Q: What does AM05 give for a neutral Fe vacancy (next to 8 Fe) in Fe3Si (space group Fm-3m) (32-atom cell, Fe-rich) (remark: doubtful: it includes the strain energy of another functional's geometry)?
A: The E_f is 2.1 eV.

Task: estimate the DFT (PBE) result for a neutral beryllium antisite on the titanium site (next to 6 Be, 2 Ga and 6 Ti) in Be2GaTi3 (space group P-3m1, no. 164) (36 atoms per supercell).
Answer: N(E) within ~0.4 eV of EF 0.652 states/eV per atom

Q: What does DFT (PBEsol) give for Ta3Nb3P4N2 (space group P1, no. 1)?
A: The E_form is -0.9 eV atom⁻¹.

Task: estimate the DFT (PBEsol) result for AgAlTe2 (space group P3m1, no. 156) (remark: without LO-TO splitting).
Answer: highest-frequency Γ mode without LO–TO splitting 346 cm⁻¹

Q: What does PBE+D3(BJ) give for the (11-20) surface of InGaNSb (space group P3m1, no. 156) (slab thickness = 7.7 Å)?
A: The EA is 4.3 eV.

Task: estimate the MEAM (force field) result for the (100) surface of Fe3CoNi3 (space group Imm2) (6.2 Å film).
Answer: surface formation energy 2.2 J m⁻²

Task: estimate the DFT (PBE) result for a sheet of WMoTe3S.
Answer: E_form -0.3 eV atom⁻¹

Task: estimate the DFT (PBEsol) result for NbCo2Al (space group P4/mmm, no. 123).
Answer: N(E) within ~0.4 eV of EF 0.788 states/eV per atom

Q: What does DFT (PBEsol) give for the (11-20) surface of Y2GaInN4 (space group R-3m) (8.4 Å film)?
A: The ionization potential is 3.8 eV.

Task: estimate the SevenNet-0+D3(BJ) (machine-learned potential) result for InGa3Se4 (space group Cm, no. 8).
Answer: K0 31 GPa

Q: What does PBE0@PBE give for MgZnTe2 (space group R3m, no. 160)?
A: The calculated electronic band gap is 2.9 eV.

Q: What does PW91 give for the (010) surface of TiSiN2O (space group Cc, no. 9) (slab thickness = 11.6 Å)?
A: The EA is 3.2 eV.